Within r2SCAN molecular dynamics, the recoil ejection of AlF2 from the surface of reconstructed a-Al2O3 surface with F (E_kick = 22.45 eV away from the surface along its normal, on AlF2 as a whole incl. bridging ligands, single run, 4 Al-O and 2 F-Al anchoring bonds, Al 2.99 Å below the topmost atom, 1.11 nm² cell, 0 K) (remark: a learned potential made the glass) is found to have a force pulling the AlF2 back (at 6.69 fs) of 6.16 eV/Å, a force pulling the AlF2 back (at 13.68 fs) of 6.47 eV/Å, a force pulling the AlF2 back (at 20.86 fs) of 5.09 eV/Å, a force pulling the AlF2 back (at 29.38 fs) of 3.66 eV/Å, a force pulling the AlF2 back (at 37.49 fs) of 3.02 eV/Å and a force pulling the AlF2 back (at 47.6 fs) of 3.07 eV/Å.